pristine Ru(0001), reaction [C5H6O2]H* + Ru(EtCp)(dmpd) → [C5H6O2]Ru(EtCp)* + Hdmpd (Ru(EtCp)(dmpd) = (2,4-dimethylpentadienyl)(ethylcyclopentadienyl)ruthenium) at a full inhibitor layer of acetylacetone (enol) (bound by Hacac → C5H7O2* + ½ H2; 2.5 per nm²), 1.57 nm² supercell by r2SCAN+rVV10 (remark: not checked against measurements) -> reaction energy with the products still adsorbed, referenced to the separated reactants -0.08 eV, reaction energy between isolated reactants and isolated products 0.73 eV